## ordered W₀.₅Mo₀.₅S₂, isolated sheet
DFT (PBEsol) results
mean distance to the nearest neighbour: 2.394 Å
height between the outermost atoms: 3.126 Å
lattice constant a: 3.143 Å
lattice constant b: 5.446 Å
mean distance from the S site to its 3 nearest neighbours: 2.395 Å

## HfTi4Se10 [P-3m1], +1.5% uniaxial strain along [1-100], other dimensions held
PBE+D3(BJ) results
mean distance to the nearest neighbour: 2.570 Å
shortest distance from Se to its first shell of neighbours: 2.553 Å
longest distance from Se to its first shell of neighbours: 2.643 Å

## LiNa₂ClBr₂ [P3m1], -3% biaxial strain in the (0001) plane, other dimensions held
DFT (PBE) results
mean distance to the nearest neighbour: 2.780 Å
shortest distance from Cl to its first shell of neighbours: 2.673 Å
longest distance from Cl to its first shell of neighbours: 2.799 Å

## CoIrRu [P3m1], +2% uniaxial strain along [11-20], other dimensions held
DFT (PBEsol) results
mean distance to the nearest neighbour: 2.556 Å
shortest distance from Ru to its first shell of neighbours: 2.539 Å
longest distance from Ru to its first shell of neighbours: 2.695 Å

## HfSi₂ [Fddd], on the lattice of VSi2
DFT (PBE) results
mean distance to the nearest neighbour: 2.469 Å
mean distance from the Hf site to its 10 nearest neighbours: 2.589 Å

## NaLiTaNbO6 [R3], -2.4% biaxial strain in the (0001) plane, other dimensions held
DFT (PBE) results
mean distance to the nearest neighbour: 1.957 Å
shortest distance from Li to its first shell of neighbours: 2.108 Å
longest distance from Li to its first shell of neighbours: 2.234 Å

## alpha-ZrSi [Pnma], +1.12% shear strain between [010] and [100]
DFT (PBEsol) results
mean distance to the nearest neighbour: 2.579 Å
shortest distance from Zr to its first shell of neighbours: 2.704 Å
longest distance from Zr to its first shell of neighbours: 2.904 Å

## BiLi₇O₆ [R3], on the lattice of Li7TaO6
DFT (PBE) results
mean distance to the nearest neighbour: 1.891 Å
mean distance from the Bi site to its 6 nearest neighbours: 2.115 Å

## Pt₂CoSi₆ [I4/mmm], +4.5% shear strain between [100] and [001]
DFT (PBEsol) results
mean distance to the nearest neighbour: 2.384 Å
shortest distance from Co to its first shell of neighbours: 2.321 Å
longest distance from Co to its first shell of neighbours: 2.345 Å

## Sn₂Cu₃Ag₃ [Pm], +3% shear strain between [010] and [100]
DFT (PBEsol) results
mean distance to the nearest neighbour: 2.727 Å
shortest distance from Ag to its first shell of neighbours: 2.693 Å
longest distance from Ag to its first shell of neighbours: 3.127 Å

## NbIr₂RuO₈ [Cmm2], +1% biaxial strain in the (001) plane, other dimensions held
DFT (PBEsol) results
mean distance to the nearest neighbour: 1.983 Å
shortest distance from Ir to its first shell of neighbours: 1.984 Å
longest distance from Ir to its first shell of neighbours: 2.081 Å

## ordered Hf₀.₅Ti₀.₅RuO₄ [Pmm2], on the lattice of HfZr2TiO8
DFT (PBEsol) results
mean distance to the nearest neighbour: 2.088 Å
mean distance from the Ru site to its 4 nearest neighbours: 2.107 Å

## WZrN [Cm], on the lattice of TiWN
r2SCAN meta-GGA results
mean distance to the nearest neighbour: 2.052 Å
mean distance from the Zr site to its 3 nearest neighbours: 2.123 Å

## ordered HgTe₀.₇₅Se₀.₂₅ [P4̄3m], on the lattice of Cd4Te3Se
DFT-LDA results
mean distance to the nearest neighbour: 2.696 Å
mean distance from the Hg site to its 4 nearest neighbours: 2.739 Å

## NiBrI [R3m], +4.5% biaxial strain in the (0001) plane, other dimensions held
rev-vdW-DF2 results
mean distance to the nearest neighbour: 2.678 Å
shortest distance from Ni to its first shell of neighbours: 2.656 Å
longest distance from Ni to its first shell of neighbours: 2.721 Å

## tetragonal WMgSr₂O₆, +2% biaxial strain in the (001) plane, other dimensions held
DFT (PBE) results
mean distance to the nearest neighbour: 2.100 Å
shortest distance from W to its first shell of neighbours: 1.938 Å
longest distance from W to its first shell of neighbours: 1.949 Å

## VBiBr₆, isolated sheet, +3% uniaxial strain along a shortest lattice vector
DFT (PBE) results
mean distance to the nearest neighbour: 2.602 Å
height between the outermost atoms: 3.045 Å
shortest distance from Bi to its first shell of neighbours: 2.872 Å
longest distance from Bi to its first shell of neighbours: 2.903 Å
transverse strain in the plane: -1.453 %

## ScBiSe₂Te, isolated sheet
DFT (PBEsol) results
mean distance to the nearest neighbour: 2.783 Å
height between the outermost atoms: 6.819 Å
lattice constant a: 4.072 Å
mean distance from the Sc site to its 6 nearest neighbours: 2.825 Å

## Ge₃S₄Se₂, isolated sheet, on the lattice of Sn3S4Se2
DFT (PBEsol) results
mean distance to the nearest neighbour: 2.501 Å
height between the outermost atoms: 2.786 Å
mean distance from the Ge site to its 6 nearest neighbours: 2.531 Å

## Cr₂Te₃ [R3̄], +3.6% uniaxial strain along [0001], other dimensions held
DFT-LDA results
mean distance to the nearest neighbour: 2.665 Å
shortest distance from Te to its first shell of neighbours: 2.662 Å
longest distance from Te to its first shell of neighbours: 2.688 Å

## TaTiSi2 [Pmmm], on the lattice of ZrTiSi2
DFT (PBEsol) results
mean distance to the nearest neighbour: 2.695 Å
mean distance from the Ta site to its 12 nearest neighbours: 2.828 Å

## Sc2O2Te [I4/mmm], on the lattice of Sc2O2Se
DFT (PBE) results
mean distance to the nearest neighbour: 2.287 Å
mean distance from the Te site to its 22 nearest neighbours: 3.388 Å

## Pd4GeGa [P-6m2], on the lattice of Pd4GeSi
DFT (PBEsol) results
mean distance to the nearest neighbour: 2.547 Å
mean distance from the Ga site to its 3 nearest neighbours: 2.432 Å

## CoFe [R3̄m], on the lattice of FePd
DFT (PBEsol) results
mean distance to the nearest neighbour: 2.640 Å
mean distance from the Co site to its 12 nearest neighbours: 2.656 Å